Within r²SCAN, an O atom (bonded to 1 Ga and 2 Zn; 3.70 Å from the defect) at an O vacancy holding one H (charge -1; as H on metal; the missing O was bonded to 1 In and 2 Ga; nearest metals Ga at 1.6 Å, In at 1.6 Å, Ga at 2.2 Å, In at 3.1 Å and Ga at 3.6 Å) in a-InGaZnO$_{4}$ model prepared by cooling at 3 K/ps (remark: not checked against measurements; a learned potential made the glass; metals trap two of the electrons, and in HSE06 such forms are almost never as stable as charge +1; without the cell's charged background, about 0.2 eV higher per unit of positive charge; with the core hole its sign may differ) is found to have an initial-state O 1s binding-energy shift (relative to its element's mean in the defect-free film) of -0.04 eV and an initial-state O 1s binding-energy shift (relative to the same atom without the defect) of -0.11 eV.